DFT results

* TiSi₂ thermal ALD with sequential Ti(CH₃)Cl₃ and SiH₃N(CH₃)₂ pulses on Si-terminated C54-type TiSi₂(111), doses: 10 Pa for 2 s then 100 Pa for 10 s, with 5 s purges: a mean-field microkinetic model on r2SCAN+rVV10//rev-vdW-DF2 (worse than guessing on published processes) (remark: this model missed its lab check; the model has no sink for the precursor's carbon, so any that stays limits growth; saturation is unsure, as dense layers rebuild the surface; no growth of TiSi2, with solid SiC favoured; that may be false, as this functional puts deposition too far uphill) net Si growth per cycle (200 °C) 0.00 atoms/nm², net Ti growth per cycle (200 °C) 0.00 atoms/nm², net Si growth per cycle (300 °C) 0.00 atoms/nm², net Ti growth per cycle (300 °C) 0.00 atoms/nm², net Si growth per cycle (400 °C) 0.00 atoms/nm², net Ti growth per cycle (400 °C) 0.00 atoms/nm²
* WSi₂ film grown by thermal ALD from sequential WBr₅ and SiH₃Cl exposures, in that order, on Si-terminated tetragonal-phase WSi₂(112), doses: 10 Pa for 2 s then 100 Pa for 10 s, with 5 s purges: a mean-field microkinetic model on rev-vdW-DF2 (worse than guessing on published processes) (remark: this model missed its lab check; growth from the precursor alone may be false; some by-products' volatility is assumed; whether it grows is reversed if a metal atom can join or leave the film with one halogen; saturation is unsure, as dense layers rebuild the surface; by-products leave only because the model's crowding weakens their binding; self-limited growth, off the film's composition) net Si growth per cycle (300 °C) 0.087 atoms/nm², net W growth per cycle (300 °C) 0.95 atoms/nm²
* TaSi₂ film grown by thermal ALD from sequential Ta(CH₃O)₅ and SiH₃CH₃ exposures, in that order, on Si-terminated TaSi₂(101̄2), doses: 10 Pa for 2 s then 100 Pa for 10 s, with 5 s purges: a mean-field microkinetic model on optB88-vdW//rev-vdW-DF2 (worse than guessing on published processes) (remark: this model missed its lab check; growth from the precursor alone may be false; the model has no sink for the precursor's carbon, so any that stays limits growth; saturation is unsure, as dense layers rebuild the surface; no growth of TaSi2, with solid C favoured; that may be false, as this functional puts deposition too far uphill) net Si growth per cycle (200 °C) 0.00 atoms/nm², net Ta growth per cycle (200 °C) 0.00 atoms/nm²